Calculated properties

pyrite-type OsS2 (Pa-3) was studied in TASK, where its theoretical energy difference ΔEg between the smallest direct and fundamental band gaps in TASK equals 0.32 eV.
Within TASK, GaAlGeO5 (P21/c) is found to have a theoretical energy difference ΔEg between the smallest direct and fundamental band gaps in TASK of 0.02 eV.
Be₅Ge₂N₁₀Si₃ (Pna2₁, #33) was studied in TASK, where its theoretical energy difference ΔEg between the smallest direct and fundamental band gaps in TASK equals 0.00 eV.
Within TASK, InAl2N3 (Cmc21) is found to have a theoretical energy difference ΔEg between the smallest direct and fundamental band gaps in TASK of 0.00 eV.
O₇Pt₂Sc₂ (Imma, #74) was studied in TASK, where its theoretical energy difference ΔEg between the smallest direct and fundamental band gaps in TASK equals 0.31 eV.
Within TASK, Ba₅O₉Sr₂ (P-1, #2) is found to have a theoretical energy difference ΔEg between the smallest direct and fundamental band gaps in TASK of 0.04 eV.
AlCLi (F-43m, #216) was studied in TASK, where its theoretical energy difference ΔEg between the smallest direct and fundamental band gaps in TASK equals 2.73 eV.
Within TASK, Nb₃O₆Sc (P6₃22, #182) is found to have a theoretical energy difference ΔEg between the smallest direct and fundamental band gaps in TASK of 0.00 eV.
Zn2AlO2(BO3) (Pbam) was studied in TASK, where its theoretical energy difference ΔEg between the smallest direct and fundamental band gaps in TASK equals 0.00 eV.
CoO₃Sc perovskite was studied in TASK, where its theoretical energy difference ΔEg between the smallest direct and fundamental band gaps in TASK equals 0.01 eV.
trigallium heptachloride (Pna2₁, #33) was studied in TASK, where its theoretical energy difference ΔEg between the smallest direct and fundamental band gaps in TASK equals 0.00 eV.
BaKMoO₆Sc (F-43m, #216) was studied in TASK, where its theoretical energy difference ΔEg between the smallest direct and fundamental band gaps in TASK equals 0.04 eV.
Li3Ti3V5Co8Si8 (R3m) was studied in TASK, where its theoretical energy difference ΔEg between the smallest direct and fundamental band gaps in TASK equals 0.00 eV.
Within TASK, Al₂CaMgN₆Si₂ (Pc, #7) is found to have a theoretical energy difference ΔEg between the smallest direct and fundamental band gaps in TASK of 0.03 eV.
AlIr₂SbTa₂ (I-42d, #122) was studied in TASK, where its theoretical energy difference ΔEg between the smallest direct and fundamental band gaps in TASK equals 0.00 eV.
Within TASK, BaO₃Sr₂ (Immm, #71) is found to have a theoretical energy difference ΔEg between the smallest direct and fundamental band gaps in TASK of 0.02 eV.